Task: estimate the LDA + Landauer transport result for Mn at the Σ27 (115)[1-10] symmetric tilt grain boundary in fcc Cu (substituting for Cu, 3.01 solute atoms per nm²) (remark: the same calculation in r2SCAN missed its lab check on pure metals' clean boundaries; may depend on the cell's size; what a magnetic solute adds depends strongly on the functional; may not be converged; the boundary changed form in its last relaxation).
Answer: specific resistance of one spin channel alone (spin up) 0.283 fΩ m² and specific resistance of one spin channel alone (spin down) 0.655 fΩ m²

Q: What does ωB97M-V//ωB97X-D3(BJ) give for the gas-phase dissociation InMe(vinyl)⁺ → InMe⁺ + C2H3 (remark: not checked against measurements)?
A: The dissociation energy at 0 K is 2.97 eV.

Task: estimate the HSE06 on r2SCAN geometries result for an extra strontium atom in fluorosilicate glass (SiOF) with F content of 7% (charge +2, mean over cells) (remark: not checked against measurements; the glass is a bond-switching model).
Answer: barrier to migrate 10 Å from its lowest site 0.89 eV

Q: What does PBEsol give for the perovskite polymorph of LaScO3 ((111) film at -2% biaxial strain, space group P21/c, pseudocubic axes a ≤ b ≤ c) (remark: not checked against measurements)?
A: The lattice constant a is 3.972 Å, the lattice constant b is 4.015 Å, the lattice constant c is 4.015 Å, the volume per formula unit is 63.96 Å³, the mean bond angle at the anions that join octahedra is 148.1 degrees and the largest deviation of a cell angle from 90° is 1.9 degrees.

Q: What does LAK on r2SCAN geometries give for a Ga atom (bonded to 5 O; to 4 O without the defect; 2.78 Å from the defect) at interstitial H (charge -1; as H on metal; nearest metals In at 1.8 Å, Ga at 2.1 Å, Ga at 2.6 Å, Ga at 2.8 Å and Ga at 2.8 Å) in amorphous InGaZnO4 (cooled at 3 K/ps) (remark: such values missed their lab check; a learned potential made the glass; usually not the lowest form at this charge; includes a lasting rearrangement of the glass)?
A: The quadrupole coupling C_Q of ⁷¹Ga is -9.7 MHz.

Task: estimate the rev-vdW-DF2//PBE0-D3(BJ) result for the gas-phase reaction AlH2(CH3) → AlH(CH3) + H (remark: not checked against measurements).
Answer: reaction enthalpy at 298 K 345.0 kJ/mol

Task: estimate the r2SCAN result for Co solute in hexagonal hafnium metal (Hf) (space group P63/mmc, hexagonal) (remark: this method missed its lab check; this route is in doubt).
Answer: equilibrium activation energy of diffusion as an interstitial, from its most stable site 0.76 eV

Task: estimate the r2SCAN result for cubic boron nitride (BN) (space group F-43m, cubic) (in tension along [111], other stresses relaxed) (remark: this method missed its lab check).
Answer: ideal tensile strength (first peak of the true stress) 55.7 GPa and ratio of the ideal strength to the Young's modulus 0.056

Q: What does HSE06-D3(BJ)//r2SCAN+rVV10 give for the reaction O-H* + AlEt3 → O-AlEt2* + C2H6 (first ligand exchange) on amorphous Ta2O5 with 4.7 OH groups per square nanometer (1.27 nm² cell) (remark: not checked against measurements; includes a rearrangement after desorption; one patch of a glass that a learned potential made)?
A: The desorption energy of the gaseous product is -0.60 eV.

Q: What does ωB97M-V//r2SCAN+rVV10 give for the ligand transfer O* + BBr3 → O-BBr2* + Br*, which hands Br to a top Hf atom (originally bonded to 6 O) on clean m-HfO2(-111) (1.31 nm² cell) (remark: not checked against measurements)?
A: The adsorption energy before reaction (negative if bound) is -3.32 eV and the reaction energy (from the separated reactants to the product) is -3.39 eV.

Q: What does r2SCAN give for Si on P's site at the antiphase boundary on (110) in InP (space group F-43m) (after sliding sideways from the ideal structure, charge -1)?
A: The Bader charge of Si (on the site nearest the fault plane) is 0.16 e, the distance from Si to its nearest atom (on the site nearest the fault plane) is 2.272 Å, the Bader charge of Si (far from the fault) is -0.44 e and the distance from Si to its nearest atom (far from the fault) is 2.532 Å.

Q: What does PBEsol give for perovskite (SrTiO3)_8 containing 1 substitutional Ba at Sr positions (stress-free, space group R3, pseudocubic axes a ≤ b ≤ c) (remark: the same calculation in PBEsol on the r2SCAN+rVV10 structure missed its lab check; its symmetry isn't settled)?
A: The optical permittivity along a is 6.16, the optical permittivity along b is 6.16 and the optical permittivity along c is 6.16.

Task: estimate the rev-vdW-DF2//r2SCAN+rVV10 result for the reaction N-H* + Hf(NMe2)4 → N-Hf(NMe2)3* + HNMe2 (first ligand exchange) on TiN(111), with a full layer of NH in the places of the next N (0.93 nm² cell) (remark: not checked against measurements).
Answer: adsorption energy before reaction (negative if bound) -0.77 eV, reaction energy (from the separated reactants to the separated products) -0.67 eV, reaction energy (from the separated reactants to the separated products, at the best site found) -1.24 eV and reaction energy (from the separated reactants to the adsorbed products, before desorption) -0.02 eV

Q: What does PBE0-D3(BJ)/SMD//B3LYP-D4 with no outer waters give for the aqueous half-reaction [Sn(OH)2(H2O)4]²⁺ + 2 H⁺ + 2 e⁻ ⇌ [Sn(H2O)5]²⁺ + H2O (remark: the same calculation in ωB97M-V/SMD missed its lab check; the method's mean absolute error on like measurements is 0.38 V)?
A: The standard reduction potential vs SHE is 0.58 V.

Q: What does a collision-limit estimate on ωB97M(2)//PBE0-D3(BJ) with Lindemann falloff give for the gas-phase reaction MoO2Cl → MoO2 + Cl (remark: not checked against measurements)?
A: The log10 of an upper bound on the rate constant in s⁻¹ (300 °C, in 100 Pa of N2) is -27.5.

Task: estimate the r2SCAN result for Heusler Cu2HfAl (space group Fm-3m) (r2SCAN structure).
Answer: product ρλ of resistivity and mean free path (constant mean free path) 11.8 ×10⁻¹⁶ Ω m²